First-principles data

Crystal	Case	Functional	Remark	ETS(covered) − ETS(clean), both relative to the gas phase [eV]
reaction Ru(C2H5)Cp(CO)2* → Ru(C2H4)Cp(CO)2* + H* on Ru(0001) precovered with 5.0 C2H5 per nm²	1.59 nm² cell	r2SCAN+rVV10//rev-vdW-DF2	the same calculation in rev-vdW-DF2 missed its lab check on clean surfaces' barriers; the layer rearranges into a higher form than its reference, and a lower one may exist; the search may have missed a lower arrangement of the layer; it binds differently on the clean surface	2.11
the reaction Si3H8* → SiH3SiHSiH3* + H* on Si-terminated tetragonal MoSi2(112) precovered with 12.1 O per nm²	1.24 nm² cell	RPBE//rev-vdW-DF2	the layer has a lower arrangement that the search missed; the surface itself rearranges; may include a further rebuilding of the surface; it binds differently on the clean surface	0.72
fragmentation of adsorbed SiH2Cl2 into adsorbed SiH2Cl and one chlorine adatom on the Si-terminated (111) face of C54 TiSi2 precovered with bromine at an areal density of 8.8 atoms/nm²	1.36 nm² cell	RPBE//rev-vdW-DF2	the layer has a lower arrangement that the search missed; the surface itself rearranges; counts from the reactant's rearranged layer; the top may be too high, as its layer is in a higher form than the reactant's; the search may have missed a lower arrangement of the layer; may include a further rebuilding of the surface; the layer is metastable; only an estimate, as no saddle converged; it binds differently on the clean surface; the clean surface's value is doubtful	3.66
reaction AlH3(N(CH3)3)* → AlH3* + N(CH3)3* on Al/Ni-terminated NiAl(110) precovered with 4.3 CO per nm²	0.94 nm² cell	optB88-vdW//rev-vdW-DF2	the same calculation in rev-vdW-DF2 missed its lab check on clean surfaces' barriers; the clean surface's value is doubtful	-0.10
the reaction Co(CO)2* → Co(CO)* + CO* on Co/Si-terminated CoSi(100) precovered with 8.5 SiCl per nm²	1.17 nm² cell	r2SCAN+rVV10//rev-vdW-DF2	the same calculation in rev-vdW-DF2 missed its lab check on clean surfaces' barriers; the layer rearranges into a higher form than its reference, and a lower one may exist; the search may have missed a lower arrangement of the layer; only an estimate, as no saddle converged; the slab's lower magnetic state isn't used; the clean surface's value is doubtful	1.36
the reaction HCOOH* → HCO* + OH* on Mo(110) precovered with 8.9 Cl per nm²	1.12 nm² cell	RPBE//rev-vdW-DF2	the layer rearranges into a higher form than its reference, and a lower one may exist; it binds differently on the clean surface	2.75
the reaction Rh(cod)(Cp)* → Rh(Cp)* + cod* on Rh(111) precovered with 5.1 O per nm²	1.57 nm² cell, cod: 1,5-cyclooctadiene	RPBE//rev-vdW-DF2	DFT didn't follow the whole path; the clean surface's value is doubtful	-0.04
reaction Ir(EtCp)(cod)* → Ir(EtCp)* + cod* on Ir(111) precovered with 5.0 O per nm²	1.61 nm² cell, cod: 1,5-cyclooctadiene	rev-vdW-DF2	this method missed its lab check on clean surfaces' barriers; the barrier may be too high, as the path starts above the reactants' lowest state; DFT didn't follow the whole path; the clean surface's value is doubtful	-0.03
reaction Cu(acac)2* → Cu(CH3C(O)CHC(CH2)O)(acac)* + H* on Al-terminated θ-CuAl2(001) precovered with 1.1 acac per nm²	1.83 nm² cell, acac: acetylacetonate	r2SCAN+rVV10//rev-vdW-DF2	the same calculation in rev-vdW-DF2 missed its lab check on clean surfaces' barriers; the clean surface's value is doubtful	-0.47
reaction Al(CH3)3* → Al(CH3)2* + CH3* on Al-terminated RuAl(100) precovered with 6.5 CH3 per nm²	1.07 nm² cell	r2SCAN+rVV10//rev-vdW-DF2	the same calculation in rev-vdW-DF2 missed its lab check on clean surfaces' barriers; the layer rearranges into a higher form than its reference, and a lower one may exist; only an estimate, as no saddle converged; it binds differently on the clean surface	1.28
reaction Ni(dmap)2* → Ni(CH3N(CH3)CHCH(CH3)O)(dmap)* + H* on Ni/Si-terminated NiSi(111) precovered with 2.6 Si per nm²	1.54 nm² cell, dmap: 1-dimethylamino-2-propoxide	r2SCAN+rVV10//rev-vdW-DF2	the same calculation in rev-vdW-DF2 missed its lab check on clean surfaces' barriers; it binds differently on the clean surface	0.92
SiH2I2(ads) → SiHI2(ads) + H(ads) on CoSi2(111) (Si termination, Si precoverage 16.1 nm⁻²)	1.12 nm² cell	rev-vdW-DF2	this method missed its lab check on clean surfaces' barriers; the clean surface's value is doubtful; it binds differently on the clean surface	0.18
the reaction Si2H6* + I* → SiH3SiH2* + HI* on Si-terminated TaSi2(10-12) precovered with 6.5 I per nm²	1.53 nm² cell	rev-vdW-DF2	this method missed its lab check on clean surfaces' barriers; the barrier may be too high, as the path starts above the reactants' lowest state; the surface itself rearranges; the layer rearranges into a higher form than its reference, and a lower one may exist; the search may have missed a lower arrangement of the layer; the clean surface was searched harder than the layer; only an estimate, as no saddle converged; it binds differently on the clean surface	3.89